Computed values

At the PBE level, a (10-10) slab of cinnabar-type cadmium telluride (5.3 Å thick film) shows an average nearest-neighbor distance of 2.841 angstrom, a slab thickness between the outermost nuclei of 3.529 angstrom and a min. internuclear distance of 2.835 angstrom.

At the PBE+D3(BJ) level, an isolated sheet of In₂GaSe₃ [Cm, #8] (2-layer slab) shows an average nearest-neighbor distance of 2.571 angstrom, a geometric thickness (center to center of the outermost atoms) of 13.82 angstrom and a mean interlayer spacing ⟨d⟩ of 8.243 angstrom.

At the PBEsol level, a (11-20) slab of ordered In₀.₅Al₀.₅N [R3m, #160] (8.3 Å thick film) shows an average nearest-neighbor distance of 1.914 angstrom, a slab thickness between the outermost nuclei of 7.014 angstrom and a min. internuclear distance of 1.809 angstrom.

According to LDA, a (100)-oriented slab of W₃Ge₂Si₄ (film thickness ca. 12 Å, Miller indices {112} in the underlying tetragonal lattice, Ta substitution at the outermost Si positions) has an average nearest-neighbor distance of 2.530 angstrom, a geometric thickness (center to center of the outermost atoms) of 11.29 angstrom and a nearest-neighbor distance between a substituted site and the rest of the film of 2.499 angstrom.

According to PBEsol, a (11-20) slab of ordered GaP₀.₂As₀.₈ [R3m, #160] (7.9 Å thick film) has an average nearest-neighbor distance of 2.406 angstrom, a slab thickness between the outermost nuclei of 6.582 angstrom and a min. internuclear distance of 2.324 angstrom.

At the PBEsol level, a (10-10) slab of ordered CuIn₀.₅Ga₀.₅O₂ [P-3m1, #164] (5.4 Å thick film) shows an average nearest-neighbor distance of 1.876 angstrom, a slab thickness between the outermost nuclei of 4.821 angstrom and a min. internuclear distance of 1.824 angstrom.

According to PBEsol, a (1 0 0) slab of lithium cobalt phosphate (LiCoPO₄) [I-4, #82] (7.1 Å thick film) has an average nearest-neighbor distance of 1.641 angstrom, a slab thickness between the outermost nuclei of 6.465 angstrom and a min. internuclear distance of 1.526 angstrom.

At the PBEsol level, a (1 1 0) slab of zinc-blende aluminum antimonide (17.4 Å thick film) shows an average nearest-neighbor distance of 2.663 angstrom, a slab thickness between the outermost nuclei of 15.82 angstrom and a min. internuclear distance of 2.643 angstrom.

At the PBEsol level, a (11-20) slab of ordered Mg₀.₂₅Cd₀.₅Zn₀.₂₅S [P3m1, #156] (6.0 Å thick film) shows an average nearest-neighbor distance of 2.376 angstrom, a slab thickness between the outermost nuclei of 4.439 angstrom and a min. internuclear distance of 2.242 angstrom.

At the PBE level, a (1 0 0) slab of TaSiAs [P4/nmm, #129] (5.3 Å thick film) shows an average nearest-neighbor distance of 2.604 angstrom, a slab thickness between the outermost nuclei of 3.528 angstrom and a min. internuclear distance of 2.492 angstrom.

According to PBE, a (1 1 0) slab of NbW₂CrP₂ [P4mm, #99] (4.5 Å thick film) (remark: doubtful) has an average nearest-neighbor distance of 2.395 angstrom, a slab thickness between the outermost nuclei of 3.180 angstrom and a min. internuclear distance of 2.343 angstrom.

At the PBE level, a (1 0 0) slab of Zn₃STe₂ [I-4m2, #119] (4.2 Å thick film) shows an average nearest-neighbor distance of 2.437 angstrom, a slab thickness between the outermost nuclei of 3.701 angstrom and a min. internuclear distance of 2.256 angstrom.

According to PBE, a (11-20) slab of K₄BePAs [R3m, #160] (8.5 Å thick film) has an average nearest-neighbor distance of 2.699 angstrom, a slab thickness between the outermost nuclei of 5.811 angstrom and a min. internuclear distance of 1.993 angstrom.

At the PBEsol level, a (0 1 0) slab of FeB-type YNi (6.1 Å thick film) shows an average nearest-neighbor distance of 2.576 angstrom, a slab thickness between the outermost nuclei of 3.944 angstrom and a min. internuclear distance of 2.392 angstrom.

At the PBE level, the (100) surface of InAg3 [I4/mmm] (8.4 Å film) shows an average nearest-neighbor distance of 2.928 angstrom, a slab thickness between the outermost nuclei of 6.719 angstrom and a min. internuclear distance of 2.899 angstrom.

At the PBE+D3(BJ) level, an isolated sheet of ordered In₀.₅Ga₀.₅S₀.₅Se₀.₅ [P3m1, #156] (number of layers: 1) shows an average nearest-neighbor distance of 2.512 angstrom, a geometric thickness (center to center of the outermost atoms) of 5.053 angstrom and a unit-cell parameter a of 3.797 angstrom.

At the PBEsol level, a (0 1 0) slab of MnP-type palladium monosilicide [Pnma, #62] (6.9 Å thick film) shows an average nearest-neighbor distance of 2.375 angstrom, a slab thickness between the outermost nuclei of 4.938 angstrom and a min. internuclear distance of 2.348 angstrom.

According to PBE+D3(BJ), an isolated sheet of Bi₂Te₂S [R-3m, #166] (2-layer slab) has an average nearest-neighbor distance of 3.006 angstrom, a geometric thickness (center to center of the outermost atoms) of 16.88 angstrom and a mean interlayer spacing ⟨d⟩ of 9.839 angstrom.

According to PBEsol, a (1 1 0) slab of Ru₂CoPtAl₄ [P4/mmm, #123] (6.3 Å thick film) has an average nearest-neighbor distance of 2.509 angstrom, a slab thickness between the outermost nuclei of 4.374 angstrom and a min. internuclear distance of 2.397 angstrom.

According to r²SCAN, a (1 0 0) slab of BAl₂P₂As [Imm2, #44] (7.3 Å thick film) has an average nearest-neighbor distance of 2.105 angstrom, a slab thickness between the outermost nuclei of 5.860 angstrom and a min. internuclear distance of 1.919 angstrom.

At the PBE level, a (0 0 1) slab of MoPt2-type VPt₂ (8.4 Å thick film) shows an average nearest-neighbor distance of 2.690 angstrom, a slab thickness between the outermost nuclei of 6.847 angstrom and a min. internuclear distance of 2.689 angstrom.

At the PBE level, a (1 0 0) slab of ordered Zr₀.₅Ti₀.₅O₂ [I-4m2, #119] (7.8 Å thick film) shows an average nearest-neighbor distance of 1.915 angstrom, a slab thickness between the outermost nuclei of 6.641 angstrom and a min. internuclear distance of 1.772 angstrom.

According to PBE, the (110) surface of zinc-blende InSb [F-43m] (9.4 Å film) has an average nearest-neighbor distance of 2.856 angstrom, a slab thickness between the outermost nuclei of 7.663 angstrom and a min. internuclear distance of 2.844 angstrom.

At the PBEsol level, the (11-20) surface of Ni2PAs [P-6m2] (5.2 Å film) shows an average nearest-neighbor distance of 2.232 angstrom, a slab thickness between the outermost nuclei of 3.586 angstrom and a min. internuclear distance of 2.178 angstrom.

According to r²SCAN, a (0 0 1) slab of rock-salt zirconium nitride [Fm-3m, #225] (13.7 Å thick film) has an average nearest-neighbor distance of 2.238 angstrom, a slab thickness between the outermost nuclei of 11.57 angstrom and a min. internuclear distance of 2.140 angstrom.

According to PBE, a (0 0 1) slab of LaMnSi₂ [Cmcm, #63] (8.1 Å thick film) has an average nearest-neighbor distance of 2.542 angstrom, a slab thickness between the outermost nuclei of 6.272 angstrom and a min. internuclear distance of 2.340 angstrom.

At the PBE level, a (11-20) slab of ScGaAlN₃ [P3m1, #156] (7.6 Å thick film) shows an average nearest-neighbor distance of 2.013 angstrom, a slab thickness between the outermost nuclei of 6.301 angstrom and a min. internuclear distance of 1.900 angstrom.

According to PBEsol, a (11-20) slab of cadmium hafnate (CdHfO₃) [R3c, #161] (11.0 Å thick film) has an average nearest-neighbor distance of 2.048 angstrom, a slab thickness between the outermost nuclei of 10.07 angstrom and a min. internuclear distance of 1.932 angstrom.

According to PBEsol, a (0 1 0) slab of ordered W₀.₅Mo₀.₅ [Cmme, #67] (6.7 Å thick film) has an average nearest-neighbor distance of 2.656 angstrom, a slab thickness between the outermost nuclei of 4.309 angstrom and a min. internuclear distance of 2.648 angstrom.

According to PBEsol, a (0 0 1) slab of zirconium monogermanide (ZrGe) [Fm-3m, #225] (16.2 Å thick film) has an average nearest-neighbor distance of 2.673 angstrom, a slab thickness between the outermost nuclei of 13.90 angstrom and a min. internuclear distance of 2.622 angstrom.

According to PBE+D3(BJ), an isolated sheet of tantalum ditelluride (TaTe₂) [P6₃/mmc, #194] (2-layer slab) has an average nearest-neighbor distance of 2.785 angstrom, a geometric thickness (center to center of the outermost atoms) of 10.31 angstrom and a mean interlayer spacing ⟨d⟩ of 6.608 angstrom.

At the PBE+D3(BJ) level, an isolated sheet of Sn₂GeSe₆ [C2/m, #12] (2-layer slab) shows an average nearest-neighbor distance of 2.644 angstrom, a geometric thickness (center to center of the outermost atoms) of 9.263 angstrom and a mean interlayer spacing ⟨d⟩ of 5.978 angstrom.